Compound & Symmetry & System & Theory & Result \\
\hline
(100) Pt₂CaGeSi surface & P4/nmm & 10.6 Å thick & r²SCAN & mean NN distance 2.541 angstrom; height difference between the highest and lowest nuclei in the film 8.960 angstrom; min. internuclear distance 2.350 angstrom \\
(10-10) Zn₆Ti₂Sc surface & P6/mmm & 6.4 Å thick & r²SCAN & mean NN distance 2.611 angstrom; height difference between the highest and lowest nuclei in the film 4.551 angstrom; min. internuclear distance 2.450 angstrom \\
(11-20) AuBaO₂ surface & P6₃/mmc & 6.3 Å thick & r²SCAN & mean NN distance 2.072 angstrom; height difference between the highest and lowest nuclei in the film 3.997 angstrom; min. internuclear distance 1.884 angstrom \\
Cu₂Ca₃O₄Br₂ & I4/mmm & 2D slab, N = 2 layers & r²SCAN+D3(BJ) & mean NN distance 2.260 angstrom; thickness t measured between outermost atomic centres 20.77 angstrom; average interlayer spacing 11.70 angstrom \\